According to LAK on r²SCAN geometries, an O atom (bonded to 2 In, 1 Ga and 1 Zn; 3.84 Å from the defect) at interstitial H (charge -1; as H on metal; nearest metals Zn at 1.6 Å, Zn at 1.8 Å, Ga at 2.8 Å, Ga at 3.0 Å and In at 3.1 Å) in amorphous InGaZnO4 (cooled at 3 K/ps) (remark: such values missed their lab check; a learned potential made the glass; usually not the lowest form at this charge) has a C_Q(¹⁷O) of -2.81 MHz. According to r²SCAN, an O atom (bonded to 2 In and 1 Ga; to 3 In and 1 Ga without the defect; 3.66 Å from the defect) at interstitial H (charge +1; as a hydroxyl; nearest metals In at 2.3 Å, Ga at 2.6 Å, In at 2.6 Å, In at 2.7 Å and Ga at 2.9 Å) in a-InGaZnO (In:Ga:Zn = 2:2:1) (remark: such values missed their lab check; a learned potential made the glass) has a C_Q(¹⁷O) of 3.68 MHz and an asymmetry parameter η of the electric field gradient tensor of 0.43.